Simulation summary

A Ga atom (bonded to 5 O; 3.41 Å from the defect) at an O vacancy (charge 0; the missing O was bonded to 3 Ga; nearest metals Ga at 1.5 Å, Ga at 1.6 Å, Ga at 2.3 Å, Ga at 3.4 Å and Ga at 3.4 Å) in amorphous Ga-Zn oxide (Ga:Zn = 5:1) was studied in HSE06 on r2SCAN geometries (remark: such values missed their lab check; a learned potential made the glass), where its ⁷¹Ga quadrupolar coupling constant C_Q equals 4.6 MHz.
Within r2SCAN-D4//ωB97X-D3(BJ), the gas-phase proton-transfer reaction Ta(OH)3F2 + H2O → Ta(OH)4F + HF (remark: the same calculation in ωB97M-V missed its lab check on transition metals' reaction enthalpies) is found to have an enthalpy of reaction at 298 K of 41.1 kJ/mol.